Calculated properties

compound; symmetry; system; theory; result; lab value
BaSr₂TeO₆; P2₁/c, #14; -; hybrid DFT (HSE06); "computed least direct gap 5.24 eV; computed band gap with spin-orbit coupling 4.94 eV; computed least direct gap with spin-orbit coupling 5.24 eV"; BaSr2TeO6 (phase not stated): optical gap 5.11 eV (powder, doped with Dy3+, x = 0.04, diffuse reflectance Tauc plot)
CaLaPTe; R3m, #160; -; hybrid DFT (HSE06); computed band gap 1.35 eV; -
ScH₂Cl₃; P6₃/mmc, #194; -; r²SCAN+rVV10; computed band gap 2.90 eV; -
potassium copper zinc fluoride K₃CuZn₂F₉; C2/m, #12; -; r²SCAN+U; "mean Bader basin volume (K) 17.5 Å³; mean Bader basin volume (Cu) 8.5 Å³; mean Bader basin volume (Zn) 8.3 Å³; mean Bader basin volume (F) 13.4 Å³"; -
CuTa4Te4Se4; F-43m; -; DFT (r2SCAN); "nearest neighbours (Cu–Te) 2.51 Å; nearest neighbours (Ta–Se) 2.55 Å"; -
manganese rhodium selenide Mn₃RhSe₆; R3, #146; -; hybrid DFT (HSE06); computed gap of one spin 1.58 eV; -
thallium yttrium neptunium telluride Tl₄Y₃NpTe₈; R3̄m, #166; 237Np Mössbauer parameters; r²SCAN+rVV10; isomer shift against NpAl2 (Np) 23 mm/s; -
Ca₃EuCl₄F₄; P4mm, #99; -; DFT (r2SCAN); "electron density of states mass 0.58 m_e; effective density of conduction states at 300 K 1.1e+19 per cm³; distance to the next conduction band of its spin 0.41 eV; distance to the conduction bottom of the other spin 0.18 eV; hole density of states mass 23 m_e; effective density of valence states at 300 K 2.7e+21 per cm³"; -
CsCl-type rubidium bromide; -; -; r²SCAN+rVV10; "mean Bader charge (Rb) 0.83 e; mean Bader charge (Br) -0.83 e"; -
lanthanum manganese ruthenium germanide LaMnRuGe₂; I4̄m2, #119; -; DFT (r2SCAN); "field gradient Vzz (Ge) 8.54 ×10²¹ V/m²; field gradient's asymmetry (Ge) 0.10; quadrupole coupling size (Ge) 40.5 MHz; highest NQR line (Ge) 6.74 MHz"; -
RbIn(SeO₄)₂; R3̄, #148; -; DFT (r2SCAN); "electron mass (in the ab plane) 0.51 m_e; electron mass (along c) 0.77 m_e"; -
CaY2Au4Al; R-3m; -; DFT (r2SCAN); "field gradient Vzz (Al) -1.18 ×10²¹ V/m²; field gradient's asymmetry (Al) 0.00; quadrupole coupling size (Al) 4.17 MHz; highest NQR line (Al) 1.25 MHz"; -